[RPBE ΔSCF on r2SCAN+rVV10 geometries] bare Rh(111), surface Rh atom (bonded to 2 H and 9 Rh; 0.1 Å above the adsorbate-free surface's top heavy atom; one of 6 alike) beside reacted trisilylamine (split into H3NSi3 (on Rh) and 6 × H (on Rh)), coverage 1.01 per nm² (remark: its lab check passed, but had no case like this; other products may be lower): BE(Rh 3d5/2) relative to the Fermi edge with single-line experimental calibration = 306.83 eV, Rh 3d5/2 CLS relative to the substrate component = -0.39 eV